compound & system & theory & remark & solute binding energy at the most stable site relative to a substitutional site in bulk Ir, negative if bound [eV] \\
\hline
Mg at the coincidence interface of Ir(111) with Si-terminated 3C-SiC(111) & one solute atom per 0.77 nm², matched at 4:3 surface cells, rotated by 30°, SiC strained by 1.9% and 1.9% & r2SCAN & not checked against measurements; an idealized interface, with no sites tried inside the SiC & -0.62 \\